Crystal	Symmetry	Case	Method	Remark	Result
Cu2NiSc3	Cmmm, No. 65	-	PBEsol	-	frequency of the lowest Γ-point optical mode (negative values denote imaginary frequencies) 47.15 cm^-1
Ta2Sn	I4/mmm	-	r2SCAN	-	ΔE_f -0.03 eV per atom
Zn3MgSe3Te	Cm, No. 8	-	MACE-MPA-0 (machine-learned potential)	-	ΔE_f -0.77 eV per atom
HgRb2Br3Cl	Cm, No. 8	lattice parameters set to K2HgBr3Cl values	r2SCAN	-	theoretical energy gap 2.48 eV
CuIrWV	Pmmm, No. 47	-	PET-OMat-S (machine-learned potential)	-	bulk elastic modulus 241 GPa
ScGeS	P4/nmm, No. 129	-	HSE06	without LO-TO splitting	highest Γ-point phonon frequency 294 cm^-1
Cr4Te3Se5	R3, No. 146	-	PBEsol	-	bulk elastic modulus 83 GPa
PdIrNb6	I4/mmm, No. 139	-	PBEsol	-	frequency of the lowest Γ-point optical mode (negative values denote imaginary frequencies) 29.61 cm^-1